At the r²SCAN+D3(BJ) level, the (010) surface of La-Ir-Ga compound La₃Ir₃Ga₂ (Cmcm) (11.8 Å film) shows a DOS near EF (about ±0.2 eV) of 0.517 states/eV per atom. At the r2SCAN level, a thin (100)-oriented layer of Sr-Mg-Ag compound SrMgAg₅ (about 7 Å thick, with Au for the outermost Ag) (remark: doubtful) shows a DOS near EF (about ±0.2 eV) of 0.402 states/eV per atom. According to r²SCAN+rVV10, an isolated sheet of Mo1 S3 Se1 Sn1 (C2/m) (2 layers) has a DOS near EF (about ±0.2 eV) of 0.335 states/eV per atom. At the LDA level, Ge1 Mo3 Si5 (Imm2) shows a DOS near EF (about ±0.2 eV) of 0.094 states/eV per atom. At the r2SCAN level, the (10-10) surface of PdAu3Cu2In3 (P-62m) (6.6 Å film) shows a DOS near EF (about ±0.2 eV) of 0.391 states/eV per atom. According to PBEsol+SOC, the (101̄0) surface of Co-Ni-Cu compound Co₂Ni₂Cu (P3̄m1) (4.3 Å film) has a DOS near EF (about ±0.2 eV) of 1.290 states/eV per atom, a highest spin moment of any atom of 1.882 μB and a largest single-atom μ_orb (magnitude) of 0.113 μB. According to vdW-DF2, the (010) surface of As1 Sc3 Se2 (C2/m) (17.2 Å film) has a DOS near EF (about ±0.2 eV) of 0.640 states/eV per atom. According to HSEsol, the (10-10) surface of Sc3NiAu2 (P-3m1) (8.0 Å film) has a DOS near EF (about ±0.2 eV) of 0.491 states/eV per atom. At the r²SCAN+SOC level, the Sr-Mg-Pd-Ga compound SrMgPd₂Ga (I4̄m2) shows a DOS near EF (about ±0.2 eV) of 0.443 states/eV per atom. According to HSE06, Hf2NiCu3Ga2 (P3m1) has a DOS near EF (about ±0.2 eV) of 0.299 states/eV per atom. According to PBEsol, the (112̄0) surface of Ti-Co-Al compound TiCoAl₂ (R3m) (8.5 Å film) has a DOS near EF (about ±0.2 eV) of 0.809 states/eV per atom. According to BLYP, the (100) surface of W-Ir-Rh compound W₂IrRh (I4/mmm) (3.9 Å film) has a DOS near EF (about ±0.2 eV) of 0.973 states/eV per atom. According to r2SCAN, the (100) surface of niobium tungsten boride (NbWB) (Cmcm) (9.7 Å film) has a DOS near EF (about ±0.2 eV) of 0.608 states/eV per atom. At the HSE12s level, the (100) surface of calcium zinc germanide (CaZn₃Ge₂) (C2/m) (14.4 Å film) shows a DOS near EF (about ±0.2 eV) of 0.284 states/eV per atom. According to v2-sregTM, tungsten molybdenum carbide (WMoC) (P3̄m1) has a DOS near EF (about ±0.2 eV) of 0.486 states/eV per atom. According to SG4, the (100) surface of CoPdAs6 (C2/m) (8.4 Å film) has a DOS near EF (about ±0.2 eV) of 0.267 states/eV per atom.